DFT results

bare W(110) versus amorphous Si3N4 with 4.3 NH2 and 4.3 NH per nm², initial uptake of MoF6 with no inhibitor, precursor at 10 Pa
functional: transition-state theory on rev-vdW-DF2//r²SCAN+rVV10 (no better than guessing on published processes)
remark: this method missed its lab check on sticking probabilities; first steps on ideal surfaces, not a film's selectivity; one patch of a glass that a learned potential made; the slab has a lower form; this approach missed its lab check on selectivity; uptake on W(110) may be too high
log10 of the W(110)/Si3N4 uptake rate ratio at 250 °C: 2.2
log10 of the W(110)/Si3N4 uptake rate ratio at 400 °C: 2.9
log10 of the W(110)/Si3N4 uptake rate ratio at 550 °C: 3.3